Calculated properties

When the N_{i}-Sc_{Al} complex in AlN (charge +2, spin 1/2, about Cs symmetry, nucleus: N with 1 N at 1.18 Å, 1 Al at 1.93 Å and 1 Sc at 2.34 Å, part of the defect and with the most spin, mean of 2 alike) is calculated with r2SCAN on HSE06 geometries (remark: in a test radical the isotropic part was over 25% off the all-electron value), the isotropic hyperfine parameter A_iso of ¹⁴N is 22.7 MHz and the ¹⁴N anisotropic hyperfine constant b (A∥ = a + 2b) is 22.6 MHz. We ran PBEsol on HSE06 geometries on C on B's site next to Mg on B's site in BN in F-43m (charge -1, spin 1/2, about C1 symmetry, nucleus: N with 3 B at 1.49 to 1.50 Å, 2.09 Å from the atom with the most spin) (remark: this charge is never the stable one) and found that its isotropic hyperfine parameter A_iso of ¹⁴N is 65.0 MHz, its ¹⁴N anisotropic hyperfine constant b (A∥ = a + 2b) is 8.67 MHz, its ¹⁴N nuclear quadrupole coupling constant is -1.02 MHz and its local spin population from Voronoi analysis is 0.162 electrons.